DFT results

O vacancy adjacent to the Si(001)/SiO2 interface in model 2, a-SiO2 side of interface 1, d = 5.2 Å by HSE06 (remark: one site in one model; one charge is only metastable; this method missed its lab check) -> +2/0 trap level above the silicon valence band edge -0.57 eV, +1/0 trap level above the silicon valence band edge -1.64 eV
near-interfacial V_O (S added) in HfO2/Si(001), depth 0.3 Å into a-HfO2 above interface 1, the upper Si(001) face by TASK (remark: one site in one model; a metastable level in HSE06; includes a wider rearrangement of the stack; the same calculation in HSE06 missed its lab check) -> +2/+1 trap level above the silicon valence band edge 0.93 eV